DFT results

InAl3P2Sb2 (space group Cm); PBEsol; hole mass (harmonic mean over directions): 0.234 m_e; shear modulus (Hill average): 30.85 GPa; Young's modulus (Hill average): 79.49 GPa; highest zone-centre vibration of the computed cell: 387.7 cm⁻¹; Poisson's ratio (Hill average): 0.288; Vickers hardness (empirical estimate): 4.659 GPa
tetragonal Ta<sub>5</sub>Mn intermetallic (space group P4/mmm, tetragonal); HSE06; volume: 16.9 Å³/atom
trigonal ordered In<sub>0.5</sub>Ga<sub>0.5</sub>S (space group P3m1, trigonal); PET-OMat-S+D3(BJ) (machine-learned potential); bulk modulus: 29 GPa
tetragonal niobium selenide Nb<sub>2</sub>Se (space group P4/nmm, tetragonal); optB86b-vdW; theoretical band gap: 0.00 eV
trigonal magnesium lanthanum iridium germanide MgLaIr<sub>2</sub>Ge<sub>2</sub> (space group P-3m1, trigonal); SCAN; density of states within about 0.2 eV of the Fermi level: 0.484 states/eV per atom
tetragonal ordered CsSrSb<sub>0.5</sub>As<sub>0.5</sub> (space group P4mm, tetragonal); HSE06; theoretical band gap: 1.74 eV
cubic calcium hafnium fluoride CaHfF<sub>6</sub> (space group Fm-3m, cubic); PBEsol; static dielectric constant: 5.3
trigonal sodium indium tin fluoride NaInSnF<sub>6</sub> (space group P312, trigonal); LDA (VWN); theoretical smallest direct gap: 3.453 eV
tetragonal strontium lead phosphide SrPbP (space group P4/nmm, tetragonal), at 4.5 GPa; r2SCAN+SOC; density of states within about 0.2 eV of the Fermi level: 0.260 states/eV per atom
orthorhombic palladium silver oxide PdAgO<sub>2</sub> (space group Pmmm, orthorhombic); HSE06; volume: 13.6 Å³/atom
tetragonal Zr<sub>4</sub>Mo intermetallic (space group I4/m, tetragonal); r2SCAN; density: 7.105 g/cm³; mean distance to the nearest neighbour: 2.847 Å; lattice constant a: 7.937 Å; lattice constant c: 3.420 Å; mean distance from the Zr site to its 14 nearest neighbours: 3.263 Å
Co2PdPtNi8 (space group C2/m); r2SCAN; formation energy: -0.01 eV/atom